unpassivated Mo(110) surface, reaction GeH4 → GeH3* + H* (dissociative adsorption), 1.12 nm² simulation cell
functional: r2SCAN+rVV10
remark: this method missed its lab check on barriers; no saddle was found
activation barrier (from the start of the path): 0.00 eV

ZrO2:Be (3.12 cat%) in the monoclinic P21/c phase with compensating V_O on 1.56% of sites, zero stress, one Zr31BeO63 special quasirandom structure (SQS)
functional: HSE06 on r2SCAN+rVV10 geometries
remark: not checked against measurements
highest filled level relative to the polar Pca21 phase's (aligned at the anions): 0.02 eV
lowest empty level relative to the polar Pca21 phase's (aligned at the anions): 0.04 eV

a-InGaZnO4 at a low density of 5.53 g/cm³, O atom (bonded to 1 In, 1 Ga and 1 Zn; 3.56 Å from the defect) at an O vacancy holding one H (charge +1; as H on metal; the missing O was bonded to 1 Ga and 2 Zn; nearest metals Ga at 1.7 Å, Zn at 2.0 Å, Ga at 3.0 Å, Zn at 3.1 Å and Ga at 3.7 Å)
functional: r2SCAN
remark: such values missed their lab check; a learned potential made the glass
quadrupole coupling C_Q of ¹⁷O: 3.87 MHz
field-gradient asymmetry η: 0.10

reaction Ru(dmbd)(CO)3(g) + 3 N2H4(g) → Ru(s) + 6 HCN(g) + 3 CO(g) + 8 H2(g), dmbd: 2,3-dimethylbutadiene
functional: rev-vdW-DF2
remark: this method missed its lab check, putting depositions too far uphill
electronic reaction energy: 10.63 eV
reaction free energy with each gas at 1 bar (200 °C): -0.28 eV
reaction free energy with each gas at 1 bar (300 °C): -2.08 eV
reaction free energy with each gas at 1 bar (400 °C): -3.89 eV

hydrogen interstitial (H_i) in amorphous Ga-Zn oxide with Ga:Zn = 1:2, mean value over the sites
functional: HSE06 (relaxed in HSE06)
remark: a learned potential made the glass; not checked against measurements; in r2SCAN it would probably ionise first at some sites; a larger cell would probably lower r2SCAN's barrier at some sites
lowest single-hop barrier (charge -1, from H on metal to a hydroxyl): 1.33 eV

gaseous AuI2⁻, singlet, anion of: gold diiodide
functional: ωB97X-D3(BJ)
Au-I distance (center to ligand): 2.559 Å
I-Au-I angle: 180 degrees

unmodified copper (111), ordered monolayer of the alkyne C10H18 (R-C≡CH → RCC* + ½ H2, R = octyl), surface density 4.55 molecules per nm², 1 in each cell
functional: rev-vdW-DF2
remark: this kind of calculation missed its lab check
monolayer thickness (from the uncoated surface's top atom to the molecules', not counting H): 10.0 Å

CH3NCH2 adsorbed on the Mo/N-terminated (001) surface of β-Mo2N
functional: r2SCAN+rVV10//rev-vdW-DF2
remark: the same calculation in rev-vdW-DF2 missed its lab check on binding energies
harmonic free energy of adsorption at 10 Pa (200 °C): -1.35 eV
harmonic free energy of adsorption at 10 Pa (300 °C): -1.07 eV
harmonic free energy of adsorption at 10 Pa (400 °C): -0.80 eV